First-principles data

Compound; Symmetry; Method; G_Hill [GPa]; Hill Young's modulus EH [GPa]; C11 [GPa]; C12 [GPa]; C13 [GPa]; C33 [GPa]
W₃Si₄; I4/mmm; PET-OMat-S (machine-learned potential); 153.9; 374.9; 342.9; 169.0; 137.1; 426.5